Calculated properties

- α-cristobalite SiO2(101) with 4.9 single silanols per nm², band of the rock of CH3 bonded to N (mixed with the antisymmetric N-C stretch of CH3 bonded to N; the 3rd highest in wavenumber of 3 such; one mode per cell) at the reacting site after the step O-SiMe3* + Sn(NMe2)4 → O-Sn(NMe2)3* + SiMe3(NMe2) (earlier: SiMe3(NMe2) binds at O-H and loses NMe2 as HNMe2), 1.6 nm² cell: rev-vdW-DF2 (remark: such values missed their lab check in r2SCAN+rVV10; the product may have lower forms) harmonic vibrational frequency 1029 cm⁻¹
- Ge, complex of a substitutional C atom and a substitutional Al atom, at the measured lattice, charge -1, C3v symmetry, local vibrational mode: the highest of 4, mainly a stretch of Al-C: HSE06 harmonic wavenumber for a supercell of 64 lattice sites with single-k-point sampling 598 cm⁻¹
- MgO, complex of a Ga-for-Mg substitution and a B-for-Mg substitution, charge 0, Cs symmetry, local vibrational mode: the 3rd highest of 3, mainly a stretch of Ga-B: HSE06 at r2SCAN's lattice (remark: its lab check passed, but had no case like this; may lie within the host's longitudinal optical band) harmonic frequency 722 cm⁻¹
- hydrogen-terminated diamond (111) surface with one H on each surface C, band of the umbrella of CH3 bonded to N (mixed with the antisymmetric deformation of CH3 bonded to N; 6 modes per cell) at the reacting site after the step C-H* + Hf(NMe2)4 → C-Hf(NMe2)3* + HNMe2, cell covering 0.9 square nanometres: r2SCAN+rVV10 (remark: the product may have lower forms) intensity-weighted ⟨ν̃_harm⟩ 1440 cm⁻¹, harmonic wavenumber after deuteration (H → D) 1090 cm⁻¹
- bixbyite In$_{2}$O$_{3}$, complex of a N-for-O substitution and a Ga-for-In substitution, charge +2, C1 symmetry, local vibrational mode: the highest of 2, mainly a stretch of O-N: HSE06 at r2SCAN's lattice (remark: its lab check passed, but had no case like this) harmonic frequency 1144 cm⁻¹
- pristine Cu(111), band of the antisymmetric Cu-O stretch of O bonded to three Cu (2 modes per cell) at the reacting site after the step RuO4 → RuO3* + O*, cell covering 0.9 square nanometres: rev-vdW-DF2 (remark: such values missed their lab check in r2SCAN+rVV10; the product may have lower forms) intensity-weighted ⟨ν̃_harm⟩ 414 cm⁻¹
- p(2×2) buckled-dimer reconstruction of clean Si(100), band of the antisymmetric N-C stretch of CH3 bonded to N (the highest in wavenumber of 3 such; one mode per cell) at the reacting site after the step HfCp(NMe2)3 → Hf(C5H5)(NMe2)2* + NMe2*, cell covering 1.2 square nanometres: r2SCAN+rVV10 (remark: the product may have lower forms) harmonic vibrational frequency 1180 cm⁻¹, harmonic wavenumber after deuteration (H → D) 1172 cm⁻¹
- 4H-SiC, complex of a native C interstitial and a vanadium-for-Si substitution, 4H polytype, charge +3, Cs symmetry, local vibrational mode: the 2nd highest of 4: PBEsol at r2SCAN's lattice (remark: may lie within the host's longitudinal optical band) harmonic frequency 963 cm⁻¹